DFT results

According to r2SCAN, Pd₄CsGe₂Si [#123] has a B0 of 57 GPa. Experiment gives GeS (Pnma) a bulk modulus of 40.7 GPa (alpha-SnS type). According to r2SCAN, α-GeS has a B0 of 23 GPa. According to r2SCAN+rVV10, Ga₂CuLi₄AsS₈ [#111] has a B0 of 52 GPa. At the r2SCAN+rVV10 level, HfTmTlSe₄ [#2] shows a B0 of 34 GPa. According to r2SCAN, W₄Nb₅CsSi₁₈N₃₆ [#174] has a B0 of 73 GPa. According to r2SCAN+rVV10, In₅Ni₃Cs [#191] has a B0 of 35 GPa. At the r2SCAN level, GaFePt₂ [#4] shows a B0 of 198 GPa. According to PBEsol, Ag₅W₃V₁₀Ti₂ [#123] has a B0 of 166 GPa. According to r2SCAN, Hf₂PbGeO₈ [#121] has a B0 of 193 GPa. At the r2SCAN level, In₄GeS₈ [#216] shows a B0 of 53 GPa. According to r2SCAN+rVV10, ZrY₆CaON₇ [#123] has a B0 of 173 GPa. Experiment gives SnS2 (berndtite, P-3m1) a bulk modulus of 29 GPa (single crystal, isothermal, linear P-V fit to 5 GPa, static compression). At the r2SCAN+rVV10 level, SnS2 [Pnma] shows a B0 of 41 GPa. At the r2SCAN level, BeZn₄S₅ [#119] shows a B0 of 82 GPa. At the r2SCAN+rVV10 level, Nd₄PbTe₃ [#139] shows a B0 of 61 GPa. At the r2SCAN+D4 level, Hf₃Te₂ [#139] shows a B0 of 50 GPa. At the PBEsol level, ThPt3 [P63/mmc] shows a B0 of 199 GPa. At the r2SCAN level, orthorhombic GaLiSe₂ shows a B0 of 39 GPa. At the r2SCAN+rVV10 level, MgBaSbF [#129] shows a B0 of 44 GPa. According to r2SCAN, Sc2VO4(PO4) [I-4m2] has a B0 of 165 GPa. At the r2SCAN level, ZrScGdSrS₆ [#26] shows a B0 of 61 GPa. At the r2SCAN+rVV10 level, Bi₁₅NaO₈F₃₂ [#1] shows a B0 of 61 GPa. According to r2SCAN, Sr₂Ba₄C₉ [#12] has a B0 of 55 GPa. At the r2SCAN+rVV10 level, tetragonal AuCsI₃ perovskite shows a B0 of 16 GPa. At the r2SCAN+rVV10 level, VLiSiS₃ [#162] shows a B0 of 59 GPa.